Calculated properties

* MnBiSe$_2$I [C2/m], Hf$_{\mathrm{Bi}}$ center, 1 in 6: r²SCAN (remark: not the ground state) a-axis lattice constant 13.45 Å, cell parameter along the b axis 4.115 Å, lattice parameter c 10.23 Å, average of the 5 shortest interatomic distances from the doping site 2.679 Å, relative variation of the volume per atom -0.226 %
* BaRhAl$_6$ [P4/mmm], Si$_{\mathrm{Al}}$ center (next to 5 Al), 1 in 24: r²SCAN a-axis lattice constant 4.362 Å, lattice parameter c 8.525 Å, average of the 5 shortest interatomic distances from the doping site 2.650 Å, relative variation of the volume per atom -0.982 %
* CaMn$_6$As$_4$ [P$\bar{6}$m2]: r²SCAN (remark: not the ground state) a-axis lattice constant 7.358 Å, lattice parameter c 3.819 Å
* TiN$_3$Cl$_3$ [P$\bar{1}$]: r2SCAN+D3(BJ) a-axis lattice constant 5.790 Å, cell parameter along the b axis 6.616 Å, lattice parameter c 7.506 Å
* Ta$_3$Nb$_2$Mo$_2$P$_7$ [P3m1]: r²SCAN a-axis lattice constant 3.297 Å, lattice parameter c 22.96 Å
* cobaltkieserite (H$_2$CoSO$_5$), N$_{\mathrm{O}}$ center (next to 1 H and 1 S), 5% N: r²SCAN a-axis lattice constant 6.854 Å, cell parameter along the b axis 7.687 Å, lattice parameter c 7.388 Å, average of the 2 shortest interatomic distances from the doping site 1.298 Å, relative variation of the volume per atom -0.451 %
* ZrSi2 [C2/c], W substituting for Zr, 1 in 10: r²SCAN a-axis lattice constant 3.665 Å, cell parameter along the b axis 14.76 Å, lattice parameter c 3.648 Å, average of the 10 shortest interatomic distances from the doping site 2.743 Å, relative variation of the volume per atom -1.842 %
* CaHgO$_2$ [P6$_3$/mmc], Sc$_{\mathrm{Ca}}$ center, 1 in 8: r²SCAN a-axis lattice constant 3.531 Å, lattice parameter c 12.45 Å, average of the 6 shortest interatomic distances from the doping site 2.153 Å, relative variation of the volume per atom -2.528 %
* ordered Sn$_{0.4}$Ge$_{0.6}$Te [Cm]: r²SCAN a-axis lattice constant 7.886 Å, cell parameter along the b axis 4.302 Å, lattice parameter c 17.82 Å
* UO$_2$F$_2$ [R$\bar{3}$m]: r2SCAN+D3(BJ) a-axis lattice constant 4.213 Å, lattice parameter c 15.35 Å, calculated density 6.503 g/cm³, average distance from each atom to its closest neighbor 2.021 Å, mean interlayer spacing ⟨d⟩ 5.116 Å [measured: a = 4.206 Å (UO2F2 type), density 6.37 g/cm³ (calculated from X-ray cell, X-ray diffraction)]
* SrCa5Ag6 [P2/m]: r²SCAN a-axis lattice constant 5.286 Å, cell parameter along the b axis 7.385 Å, lattice parameter c 8.345 Å
* Al$_2$NP [Pmc2$_1$]: r²SCAN a-axis lattice constant 3.471 Å, cell parameter along the b axis 6.047 Å, lattice parameter c 5.623 Å